Simulation summary

According to r²SCAN+rVV10, HfZnP [P3] has a calculated band gap of 0.00 eV.